Calculations on rhombohedral Rh3 Se8 [#148] with anisotropic Eliashberg theory in r2SCAN yield a superconducting transition temperature from anisotropic Eliashberg theory in r2SCAN, including any correction for spin-orbit coupling of 0.0 K.
Calculations on tetragonal Cu6 P5 Sr2 [#139] with anisotropic Eliashberg theory in r2SCAN yield a superconducting transition temperature from anisotropic Eliashberg theory in r2SCAN, including any correction for spin-orbit coupling of 0.6 K.
Calculations on orthorhombic Ga1 Si3 Sr4 [#38] (spin-orbit: if heavy) with anisotropic Eliashberg theory in r2SCAN yield a superconducting transition temperature from anisotropic Eliashberg theory in r2SCAN, including any correction for spin-orbit coupling of 0.0 K.
With anisotropic Eliashberg theory in r2SCAN, we obtain for orthorhombic Cu1 Mg2 [#70] a superconducting transition temperature from anisotropic Eliashberg theory in r2SCAN, including any correction for spin-orbit coupling of 0.0 K.